DFT results

Al₃O₃N (amorphous), reaction Al-N + H2 → Al-H + H-N of one molecule with one Al-N bond, at one 1.93 Å Al–N bond picked for a low product, with the attacked Al bonded to 2 O and 2 N, and the leaving N to 4 Al at 100°, 107° and 107° to the bond | r2SCAN+rVV10 (remark: barely checked against measurements; a learned potential made the glass; other bonds change too; probably about 0.2 eV too low, to judge by coupled cluster on molecules; the search is unsure in glasses with a metal) | ΔE‡ (relative to the separated gas molecule and glass) 2.41 eV | transition-state energy above the molecule's lowest state beside the bond 1.11 eV
amorphous Si₄₆N₃₂C₂₆H₂₈ (SiCN:H, [H] = 21 at.%), reaction Si-C + H2 → Si-H + H-C of one molecule with one Si-C bond, at one 1.9 Å Si–C bond selected for a low-energy product, attacked Si coordinated by 2 N and 2 C, leaving C by 3 Si at 110° and 117° to that bond | r2SCAN on r2SCAN+rVV10 geometries (remark: barely checked against measurements; the glass is a bond-switching model; other bonds change too; this glass's gap and easiest reactions may be those of defects; probably about 0.2 eV too low, to judge by coupled cluster on molecules) | ΔE‡ (relative to the separated gas molecule and glass) 2.53 eV | transition-state energy above the molecule's lowest state beside the bond 1.64 eV
LaAlO₃ (amorphous), reaction La-O + H2 → La-H + H-O of one molecule with one La-O bond, at a representative 2.68 Å La–O bond, with the attacked La coordinated by 6 O, and the leaving O by 1 Al and 3 La at 92°, 100° and 141° to that bond | rev-vdW-DF2 on r2SCAN+rVV10 geometries (remark: barely checked against measurements; a learned potential made the glass; other bonds change too; probably about 0.2 eV too low, to judge by coupled cluster on molecules; the search is unsure in glasses with a metal; the attacked bond doesn't fully break) | ΔE‡ (relative to the separated gas molecule and glass) 2.13 eV | transition-state energy above the molecule's lowest state beside the bond 1.19 eV
x = 1.75 composition of a-SiOₓ modeled by Si₄₀O₇₀, reaction Si-Si + NH3 → Si-NH2 + H-Si of one molecule with one Si-Si bond, one typical bond, r = 2.35 Å, attacked Si with CN_O = 3 and CN_Si = 1, leaving Si with CN_O = 3 and CN_Si = 1, leaving-atom angles to the bond 102°/103°/132° | PBE0-D3(BJ) on r2SCAN+rVV10 geometries (remark: barely checked against measurements; the glass is a bond-switching model; other bonds change too; probably about 0.2 eV too low, to judge by coupled cluster on molecules) | ΔE‡ (relative to the separated gas molecule and glass) 2.50 eV | transition-state energy above the molecule's lowest state beside the bond 3.03 eV